{"compound": "Bi₂Mg₂AsP", "space_group": "C2, monoclinic", "method": "r²SCAN", "remark": "doubtful: the cell and its end members may not have kept one structure", "energy of mixing from Mg2AsP3 and Mg2Bi3As in the C2 structure [meV/atom]": 21.74}